DD-PBE0 on HSE06 geometries run on wurtzite aluminum nitride [P6_3mc, no. 186], N_i–N_i complex, charge +1, spin 1/2, about C1 symmetry, nucleus: Al with 4 N at 1.85 to 1.88 Å, 2.91 Å from the atom with the most spin (remark: the isotropic part lacks core polarization) finished: a_iso(²⁷Al) = 17.2 MHz, axial part b of the aluminum-27 hyperfine interaction (A∥ = A_iso + 2b) = 2.17 MHz
PBEsol on HSE06 geometries run on theta-alumina [C2/m, no. 12], V_Al–Hf_Al complex, charge +1, spin 3/2, on the Al site with 4 O at a mean 1.77 Å and the Al site with 4 O at a mean 1.77 Å, about Cs symmetry, nucleus: Al with 6 O at 1.81 to 2.01 Å, 3.51 Å from the atom with the most spin (remark: the ground state is unsure; the isotropic part lacks core polarization) finished: a_iso(²⁷Al) = -6.68 MHz, axial part b of the aluminum-27 hyperfine interaction (A∥ = A_iso + 2b) = 0.38 MHz